Simulation summary

When Ti7Nb2 in P-6m2 is calculated with PET-OMat-S (machine-learned potential), the bulk modulus is 118 GPa.